{"formula": "ScCu2", "sg": "I4/mmm", "xc": "r²SCAN", "remark": "not checked against measurements", "product ρλ of resistivity and mean free path (constant mean free path, along a) [×10⁻¹⁶ Ω m²]": 13.2, "product ρλ of resistivity and mean free path (constant mean free path, along c) [×10⁻¹⁶ Ω m²]": 15.9, "product ρλ of resistivity and mean free path (constant mean free path, averaged over directions) [×10⁻¹⁶ Ω m²]": 14.0}
{"formula": "SiO2 on strained Si0.5Ge0.5(001), lattice-matched in-plane to Si", "case": "Si dangling bond (backed by two Si and one Ge, a centre of the Pb family) near the interface, 0.9 Å into the Si0.5Ge0.5 from interface 1, total charge 0, reaction: Si• + H2 → Si-H + H", "xc": "HSE06 + transition-state theory with a kT/h prefactor", "remark": "one path at one site in one model; the released atom ends up bonded, not free; the reactants have a lower arrangement; this method missed its lab check", "log10 of the zero-point-corrected forward rate per second (at 125 °C)": 0.3, "log10 of the zero-point-corrected forward rate per second (at 400 °C)": 5.7}
{"formula": "wurtzite AlN with Zn on 8.33% of the cation sites and Ti on 8.33% of the cation sites", "case": "(0001) film at -1% biaxial strain, one quasi-random Al40Zn4Ti4N48 cell", "xc": "r2SCAN+rVV10", "remark": "not checked against measurements", "lattice constant a [Å]": 3.106, "lattice constant c [Å]": 5.022}
{"formula": "monoclinic HfO2", "sg": "P21/c", "case": "Re on Hf's site, net spin 1 μB at charge +2 and 2 μB at charge +1", "xc": "r²SCAN", "remark": "such barriers missed their lab check, and real ones can be far lower", "classical capture barrier from the configuration-coordinate curves (electron capture at charge +2) [eV]": 1.50, "Marcus capture barrier (electron capture at charge +2) [eV]": 1.66}
{"formula": "dissociative attachment of a free electron to MoOS2 (gas phase, products MoOS⁻ and S)", "xc": "PBE0-D3(BJ)//ωB97X-D3(BJ)", "remark": "not checked against measurements", "thermochemical threshold energy at 0 K [eV]": 1.74}
{"formula": "gas-phase dissociative ionization e⁻ + ZnCl(OPh) → Zn(OPh) + Cl⁺ + 2 e⁻", "xc": "r2SCAN-D4//ωB97X-D3(BJ)", "remark": "not checked against measurements", "thermochemical threshold energy at 0 K [eV]": 17.42}
{"formula": "reaction Ir(C2H4)2(acac)* → Ir(CH3C(O)CC(CH3)O)(C2H4)2* + H* on Ir(111)", "case": "acac: acetylacetonate", "xc": "harmonic transition-state theory on r2SCAN+rVV10//rev-vdW-DF2", "remark": "the same calculation in rev-vdW-DF2 missed its lab check on barriers; it probably has a faster way to split", "log10 of the forward rate constant in s⁻¹ (200 °C)": 8.8, "log10 of the forward rate constant in s⁻¹ (300 °C)": 9.7, "log10 of the forward rate constant in s⁻¹ (400 °C)": 10.4, "log10 of the backward rate constant in s⁻¹ (300 °C, per site at unit coverages)": 3.5, "log10 of the reaction probability per collision from the gas (300 °C)": 0.0}
{"formula": "bare ruthenium(0001)", "case": "reaction HfCp(NMe2)3 → C11H22HfN3* + H* (by C-H scission; HfCp(NMe2)3 = (cyclopentadienyl)tris(dimethylamido)hafnium) at a full inhibitor layer of butanal (bound by butanal → C4H7O* + ½ H2; 3.8 per nm²), less one molecule per cell,, surface cell area 1.57 nm²", "xc": "optB88-vdW//r2SCAN+rVV10", "remark": "not checked against measurements", "transition-state energy (relative to the separated reactants) [eV]": -0.48, "activation barrier (from the adsorbed state) [eV]": 0.66, "shift of the transition-state energy by the inhibitor (inhibited less uninhibited surface, each at its best site) [eV]": 1.70, "reaction energy (from the separated reactants to the adsorbed products) [eV]": -0.86}